Simulation summary

TM gives UCu2P2 (space group P-3m1) (+2.25% biaxial strain in the (10-10) plane, other dimensions held) a magnetization M of 0.40 μ_B/atom.